Hf7 O16 Zr1 (No. 2) | derived from first-order quasi-harmonic phonons in HSE06 (with r2SCAN's k-mesh correction) | mean linear CTE (300–1000 K) mismatch with 5 × 10⁻⁶/K (HSE06) 1.8 ppm/K
Ba1 O17 Si5 Y4 (No. 11) | derived from first-order quasi-harmonic phonons in HSE06 (with r2SCAN's k-mesh correction) | mean linear CTE (300–1000 K) mismatch with 5 × 10⁻⁶/K (HSE06) 0.8 ppm/K